First-principles data

With r2SCAN+rVV10, we obtain for hexagonal Pt2Si3(10-10) on cubic MgS(100) a shortest distance across of 2.24 Å and an interface dipole of 1.23 eV.
With r2SCAN+rVV10, we obtain for cubic TiRu(110) on monoclinic Al2O3(100) a shortest distance across of 2.19 Å and an interface dipole of 1.35 eV.
Calculations on NaTl-type LiGa(111) on trigonal BaMg2Bi2(0001) with r2SCAN+rVV10 yield a shortest distance across of 2.72 Å and an interface dipole of -0.32 eV.
Calculations on delafossite PtCoO2(01-12) on cubic GaAs(110) with r2SCAN+rVV10 yield a shortest distance across of 1.93 Å and an interface dipole of 0.66 eV.
Calculations on tetragonal TiAl(001) on orthorhombic GeAsSe(001) with r2SCAN+rVV10 yield a shortest distance across of 2.45 Å and an interface dipole of -0.20 eV.
With r2SCAN+rVV10, we obtain for Pm-3m SrHg(110) on Fddd InOF(100) a shortest distance across of 2.31 Å and an interface dipole of -2.59 eV.
Calculations on bcc Ra(100) on cubic AlAs(110) with r2SCAN+rVV10 yield a shortest distance across of 3.09 Å and an interface dipole of -2.15 eV.
With r2SCAN+rVV10, we obtain for MAX-phase Ti2GaN(0001) on 4H SiC(10-10) a shortest distance across of 2.08 Å and an interface dipole of 0.22 eV.
With r2SCAN+rVV10, we obtain for C49 ZrSi2(001) on hexagonal CuScO2(10-10) a shortest distance across of 1.74 Å and an interface dipole of 1.07 eV.
Calculations on hexagonal TaSi2(10-10) on half-Heusler YNiSb(100) with r2SCAN+rVV10 yield a shortest distance across of 2.20 Å and an interface dipole of 0.23 eV.
With r2SCAN+rVV10, we obtain for hexagonal Cd(0001) on triclinic In4Sn3O12(001) a shortest distance across of 2.16 Å and an interface dipole of -1.17 eV.
With r2SCAN+rVV10, we obtain for hexagonal WC(10-10) on tetragonal BaSrTi2O6(110) [perovskite (100)] a shortest distance across of 2.10 Å and an interface dipole of 0.18 eV.
With r2SCAN+rVV10, we obtain for hexagonal La(0001) on TiO2(110) [P42/mnm] a shortest distance across of 2.30 Å and an interface dipole of -1.68 eV.
Calculations on I4/mmm VNi3(112) on Pna21 MgGeN2(100) with r2SCAN+rVV10 yield a shortest distance across of 1.86 Å and an interface dipole of 1.42 eV.
Calculations on hexagonal Sr(10-11) on hexagonal MgTe(10-10) with r2SCAN+rVV10 yield a shortest distance across of 3.32 Å and an interface dipole of -1.37 eV.
With r2SCAN+rVV10, we obtain for P63/mmc Tc(10-10) on Cmc21 SrBi2Ta2O9(110) a shortest distance across of 1.95 Å and an interface dipole of 0.45 eV.